[ωB97X-D3(BJ)] formation of Si(OCH2)(OCH3)3 and HCl from Si(OCH3)4 and a free Cl atom via gas-phase abstraction: Cl-H distance (new bond in the second product) = 1.28 Å, Cl-H Mayer bond order (new bond in the second product) = 0.99, Hirshfeld charge on the Cl in the second product = -0.13 e